Computed values

| Crystal | Space group | Method | Result |
|---|---|---|---|
| Lu6Ni2Sn | Immm | DFT-r2SCAN | Fermi-level DOS projected onto Lu 5d orbitals (per eV per Lu atom) 0.69; Fermi-level DOS projected onto Lu 4f orbitals (per eV per Lu atom) 0.002; Fermi-level DOS projected onto Ni 3d orbitals (per eV per Ni atom) 0.27; Fermi-level DOS projected onto Sn 5s orbitals (per eV per Sn atom) 0.025; Fermi-level DOS projected onto Sn 5p orbitals (per eV per Sn atom) 0.16 |
| RhIBr2 | C2/m | r2SCAN+rVV10 | Br-site Vzz -41.3 ×10²¹ V/m²; EFG asymmetry parameter η at the Br site 0.30; magnitude of CQ(Br) 309 MHz; frequency of the uppermost Br NQR line 157 MHz |
| Al2(SeO3)3·6H2O | P-62c | r2SCAN+rVV10 shifted to the HSE06 gap | no(589 nm) 1.61; n (E ∥ c, λ = 589 nm) 1.64 |
| Hf2ZrIr2CuAl3 | Amm2 | DFT-r2SCAN | hafnium 5d occupation number per atom 3.0; centroid of the occupied Hf 5d PDOS (EF = 0) -3.04 eV; zirconium 4d occupation number per atom 3.0; centroid of the occupied Zr 4d PDOS (EF = 0) -2.85 eV; iridium 5d occupation number per atom 8.0; centroid of the occupied Ir 5d PDOS (EF = 0) -3.35 eV |